The reaction Ru(chd)(CO)3 → Ru(chd)(CO)3* (between the inhibitors; Ru(chd)(CO)3 = tricarbonyl(1,3-cyclohexadiene)ruthenium) at a full inhibitor layer of 3-hexyne (bound by hexyne → C6H9* + ½ H2; 3.2 per nm²), less one molecule per cell, on clean Ru(0001) (1.57 nm² supercell, gas pressure 10 Pa) was studied in transition-state theory on rev-vdW-DF2//r2SCAN+rVV10 (remark: not checked against measurements; from a constrained structure, not a true saddle; other bonds change too; the inhibitors move aside, over an unknown barrier; the top may be a constrained point on the way into the layer; with estimated vibrations), where its log10 of the rate constant of the reverse reaction in s⁻¹ at 250 °C equals -10.2.
The reaction RuO4 → RuO3* + O* at a full inhibitor layer of trimethoxy(propyl)silane (bound by Si(nPr)(OMe)3 → SiC5H13O2* + CH3O*; 1.7 per nm²) on clean TiN(100) (1.78 nm² supercell, gas pressure 10 Pa) was studied in transition-state theory on r2SCAN+rVV10 (remark: not checked against measurements; an unconfirmed saddle; other bonds change too; with estimated vibrations), where its log10 of the rate constant of the reverse reaction in s⁻¹ at 250 °C equals 9.1 and its log10 γ (γ = reaction probability per collision) at 250 °C equals 0.0.
Within transition-state theory on r2SCAN+rVV10, the reaction Hf(NMe2)4 → C8H23HfN4* + H* (by C-H scission; Hf(NMe2)4 = tetrakis(dimethylamido)hafnium) at a full inhibitor layer of hexafluoroacetylacetone (enol) (bound by Hhfac → C5HO2F6* + ½ H2; 2.7 per nm²), less one molecule per cell, on clean Cu(111) (1.48 nm² supercell, gas pressure 10 Pa) (remark: not checked against measurements; a product has no bond to the surface, and might desorb; an unconfirmed saddle; the inhibitors move aside, over an unknown barrier; with estimated vibrations) is found to have a log10 of the rate constant of the reverse reaction in s⁻¹ at 250 °C of 10.7.
Within transition-state theory on optB88-vdW//r2SCAN+rVV10, the reaction MoCp2H2 → MoH(C5H5)2* + H* (MoCp2H2 = bis(cyclopentadienyl)dihydridomolybdenum) on clean Co(0001) (0.84 nm² supercell, gas pressure 10 Pa) (remark: r2SCAN+rVV10 missed its lab check on sticking probabilities) is found to have a log10 of the rate constant of the reverse reaction in s⁻¹ at 250 °C of 9.2 and a log10 γ (γ = reaction probability per collision) at 250 °C of 0.0.
Within transition-state theory on optB88-vdW//r2SCAN+rVV10, the reaction HfCl4 → HfCl3* + Cl* at a full inhibitor layer of tris(dimethylamino)(methyl)silane (bound by SiMe(NMe2)3 → SiC5H15N2* + C2H6N*; 1.3 per nm²) on clean W(110) (1.48 nm² supercell, gas pressure 10 Pa) (remark: not checked against measurements; a higher saddle may lie on the way; a product has no bond to the surface, and might desorb; from a constrained structure, not a true saddle; other bonds change too; the inhibitors move aside, over an unknown barrier; the top may be a constrained point on the way into the layer; with estimated vibrations) is found to have a log10 of the rate constant of the reverse reaction in s⁻¹ at 250 °C of -4.4.
Within transition-state theory on rev-vdW-DF2//r2SCAN+rVV10, the reaction O-H* + Hf(OiPr)4 → O-Hf(OiPr)3* + iPrOH (Hf(OiPr)4 = tetraisopropoxohafnium) at a full inhibitor layer of (dimethylamino)trimethylsilane (bound by SiMe3(NMe2) + H* → SiC3H9* + C2H7N; 2.8 per nm²), less one molecule per cell, on amorphous SiO2 surface with an OH density of 4.1 nm⁻² (1.45 nm² supercell, gas pressure 10 Pa) (remark: not checked against measurements; from a constrained structure, not a true saddle; one patch of a glass that a learned potential made; the slab has a lower form; with estimated vibrations) is found to have a log10 of the rate constant of the reverse reaction in s⁻¹ at 250 °C of 6.5 and a log10 γ (γ = reaction probability per collision) at 250 °C of -4.5.
The reaction N-H* + WF6 → N-WF5* + HF on amorphous Si3N4 surface with 4.3 NH2 nm⁻² and 4.3 NH nm⁻² (1.16 nm² supercell, gas pressure 10 Pa) was studied in transition-state theory on optB88-vdW//r2SCAN+rVV10 (remark: r2SCAN+rVV10 missed its lab check on sticking probabilities; its edge-sharing tetrahedra may be unusually reactive; one patch of a glass that a learned potential made; the saddle may be that of another motion; the slab has a lower form), where its log10 of the rate constant of the reverse reaction in s⁻¹ at 250 °C equals 12.3 and its log10 γ (γ = reaction probability per collision) at 250 °C equals 0.0.
Within transition-state theory on r2SCAN+rVV10, the reaction [C4H9S]* + MoCl5 → Cl* + [C4H9S]MoCl4 at a full inhibitor layer of butanethiol (bound by BuSH + OH* → C4H9S* + H2O; 2.7 per nm²), less one molecule per cell, on amorphous TiO2 surface with an OH density of 4.1 nm⁻² (1.46 nm² supercell, gas pressure 10 Pa) (remark: not checked against measurements; from a constrained structure, not a true saddle; in the adsorbed product the ligand only bridges to the surface; one patch of a glass that a learned potential made; the products lie above the transition state; with estimated vibrations) is found to have a log10 of the rate constant of the reverse reaction in s⁻¹ at 400 °C of 12.8.
Within transition-state theory on optB88-vdW//r2SCAN+rVV10, the reaction O-H* + MoOCl4 → O-MoOCl3* + HCl at a full inhibitor layer of bis(dimethylamino)dimethylsilane (bound by SiMe2(NMe2)2 + H* → SiC4H12N* + C2H7N; 1.8 per nm²), less one molecule per cell, on amorphous Al2O3 surface with an OH density of 7.2 nm⁻² (1.11 nm² supercell, gas pressure 10 Pa) (remark: not checked against measurements; one patch of a glass that a learned potential made; other bonds change too; the slab has a lower form; with estimated vibrations) is found to have a log10 of the rate constant of the reverse reaction in s⁻¹ at 400 °C of 5.7, an activation energy from the local Arrhenius slope for gaseous product desorption at 400 °C of 0.40 eV and a log10 of the desorption rate constant of the gaseous product in s⁻¹ at 400 °C of 11.3.
Within transition-state theory on r2SCAN+rVV10, the reaction C3H7Si* → C3H7* + Si* at a full inhibitor layer of trichloro(propyl)silane (bound by Si(nPr)Cl3 → SiC3H7* + 3 Cl*; 2.0 per nm²) on clean Mo(110) (supercell area of 1.54 nm²) (remark: this method missed its lab check on layers' densities and losses; other bonds change too; the products may lie far above their lowest places) is found to have a log10 of the rate constant of the reverse reaction in s⁻¹ at 250 °C of 8.6.
The reaction C4H9S* + H2 → BuSH + H* at a full inhibitor layer of butanethiol (bound by BuSH + OH* → C4H9S* + H2O; 5.6 per nm²) on Cu2O(100) with 5.6 bridging OH/nm² (model of native copper oxide) (1.43 nm² supercell, gas pressure 10 Pa) was studied in transition-state theory on HSE06-D3(BJ)//r2SCAN+rVV10 (remark: r2SCAN+rVV10 missed its lab check on layers' densities and losses; a higher saddle may lie on the way), where its log10 of the rate constant of the reverse reaction in s⁻¹ at 250 °C equals 7.5 and its log10 γ (γ = reaction probability per collision) at 250 °C equals -19.6.
The reaction [C4H10O3P]H* + Hf(MeCp)2Me(OMe) → [C4H10O3P]Hf(MeCp)2(OMe)* + CH4 (Hf(MeCp)2Me(OMe) = methoxo(methyl)bis(methylcyclopentadienyl)hafnium) at a full inhibitor layer of butylphosphonic acid (bound by BuPO3H2 + OH* → PC4H10O3* + H2O; 3.3 per nm²) on amorphous HfO2 surface with an OH density of 6.7 nm⁻² (1.19 nm² supercell, gas pressure 10 Pa) was studied in transition-state theory on optB88-vdW//r2SCAN+rVV10 (remark: not checked against measurements; one patch of a glass that a learned potential made; other bonds change too; with estimated vibrations), where its log10 of the rate constant of the reverse reaction in s⁻¹ at 250 °C equals 2.4.
Within transition-state theory on r2SCAN+rVV10, the reaction [C4H9S]* + HfCl4 → Cl* + [C4H9S]HfCl3 at a full inhibitor layer of butanethiol (bound by BuSH + OH* → C4H9S* + H2O; 5.2 per nm²) on amorphous InGaZnO4 surface with an OH density of 6.9 nm⁻² (1.16 nm² supercell, gas pressure 10 Pa) (remark: not checked against measurements; from a constrained structure, not a true saddle; in the adsorbed product the ligand only bridges to the surface; one patch of a glass that a learned potential made; the slab has a lower form; with estimated vibrations) is found to have a log10 of the rate constant of the reverse reaction in s⁻¹ at 250 °C of 5.8.
The reaction [C2H5O]* + Hf(NMe2)4 → NMe2* + [C2H5O]Hf(NMe2)3 (Hf(NMe2)4 = tetrakis(dimethylamido)hafnium) at a full inhibitor layer of ethanol (bound by EtOH + OH* → C2H5O* + H2O; 4.7 per nm²) on amorphous Ta2O5 with 4.7 OH per nm² (1.27 nm² cell, gas at 10 Pa) was studied in transition-state theory on rev-vdW-DF2//r2SCAN+rVV10 (remark: not checked against measurements; from a constrained structure, not a true saddle; in the adsorbed product the ligand only bridges to the surface; one patch of a glass that a learned potential made; the products lie above the transition state; the slab has a lower form; with estimated vibrations), where its log10 of the rate constant of the reverse reaction in s⁻¹ at 250 °C equals 4.5.
Within transition-state theory on rev-vdW-DF2//r2SCAN+rVV10, the reaction SiMe3(NMe2) → SiMe3* + NMe2* (SiMe3(NMe2) = (dimethylamino)trimethylsilane) on hydroxylated wurtzite ZnO(0001), with 5.6 bridging OH per nm² (1.08 nm² cell, gas at 10 Pa) (remark: this method missed its lab check on sticking probabilities; other bonds change too; the polar slab has an unscreened field; the saddle may be that of another motion) is found to have a log10 of the rate constant of the reverse reaction in s⁻¹ at 250 °C of -1.8.
The reaction O-H* + SiMe2(NMe2)2 → O-SiMe2(NMe2)* + HNMe2 (SiMe2(NMe2)2 = bis(dimethylamino)dimethylsilane) on amorphous RuO2 film on Ru(0001) bearing 3.8 OH/nm² (model of the native oxide on Ru) (1.57 nm² supercell, gas pressure 10 Pa) was studied in transition-state theory on r2SCAN+rVV10 (remark: this method missed its lab check on sticking probabilities; a higher saddle may lie on the way; its electronic state is in doubt; one patch of a glass that a learned potential made; with estimated vibrations), where its log10 of the rate constant of the reverse reaction in s⁻¹ at 250 °C equals 11.6 and its log10 γ (γ = reaction probability per collision) at 250 °C equals 0.0.